rev-vdW-DF2 predicts that solid Ti(C8H14NO2)2(OiPr)2 (C8H14NO2 has SMILES CCN(CC)C(=O)C=C(C)[O-]) (molecular solid, P21/c, 4 f.u. per primitive cell, assumed isostructural with the zirconium analogue) has a mean Ti-O bond length of 1.975 Å, a shortest intermolecular C-H contact of 2.75 Å, a shortest intermolecular H-H contact of 2.22 Å, a shortest intermolecular O-H contact of 2.54 Å and a shortest intermolecular Ti-C contact of 4.13 Å. rev-vdW-DF2 predicts that solid Ti(C11H19O4)2(NMe2)2 (C11H19O4 has SMILES CC(C)(C)OC(=O)C=C([O-])OC(C)(C)C) (molecular crystal, space group P-1, 4 formula units per primitive cell) has a mean Ti-O bond length of 2.058 Å, a mean Ti-N bond length of 1.936 Å, a shortest intermolecular O-H contact of 2.40 Å, a shortest intermolecular H-H contact of 2.15 Å and a shortest intermolecular C-H contact of 2.76 Å. rev-vdW-DF2 gives solid Ti(O2CtBu)3(OtBu) (molecular crystal, space group P21, 2 formula units per primitive cell) a mean Ti-O bond length of 2.062 Å, a shortest intermolecular H-H contact of 2.14 Å, a shortest intermolecular C-H contact of 2.74 Å and a shortest intermolecular O-C contact of 3.22 Å. rev-vdW-DF2 predicts that solid Ti(mmp)2(OtBu)2 (molecular crystal, space group P212121, 4 formula units per primitive cell, hypothetical packing copied from the Hf analogue, an ordered model of a disordered crystal) has a mean Ti-O bond length of 2.044 Å, a shortest intermolecular H-H contact of 2.14 Å, a shortest intermolecular C-H contact of 2.84 Å and a shortest intermolecular O-H contact of 2.63 Å.